Simulation summary

Formula & Case & Method & Remark & Result \\
\hline
gaseous TiCpH3 & name: (cyclopentadienyl)trihydridotitanium & binary-encounter-Bethe (BEB) theory on Hartree-Fock orbitals with an ωB97M-V threshold & not checked against measurements; Hartree-Fock's electronic state may differ from DFT's & total ionization cross section at an incident electron energy of 70 eV 15.0 Å²; total ionization cross section at an incident electron energy of 100 eV 14.6 Å²; total ionization cross section at an incident electron energy of 200 eV 11.6 Å²; total ionization cross section at an incident electron energy of 500 eV 6.82 Å²; total ionization cross section at an incident electron energy of 1000 eV 4.14 Å² \\
polar orthorhombic (Pca21) HfO2 with uncompensated vacancies on 1.56% of the O sites & (001) film at -2% biaxial strain, Hf32O63 cell & r²SCAN+rVV10 & not checked against measurements & calculated energy gap (counting any defect levels) 2.17 eV \\
gas-phase dissociation Se(OH)(OEt) → Se(OH) + OEt & - & PBE0-D3(BJ)//ωB97X-D3(BJ) & not checked against measurements; a structure keeps a stray imaginary mode & 0 K bond dissociation energy 2.28 eV \\
freestanding HfO$_{2}$ membrane with (001) faces and 6 cation layers, derived from the monoclinic P21/c polymorph & 2×1 cell, bare, doped with 1 Ti for Hf per 53 Å² cell, dopants in the middle layers & r²SCAN+rVV10 & not checked against measurements & mean effective co-ordination number of titanium 5.2; mean titanium bond length ⟨d⟩ 1.969 Å; average net Bader charge per Ti atom 2.34 e; mean change of the bond vectors well away from the dopants 0.01 Å \\